Calculated properties

DFT (PBEsol) predicts that AsBGa₃P₃ (Amm2) has a formation energy from the elements of -0.2 eV atom⁻¹.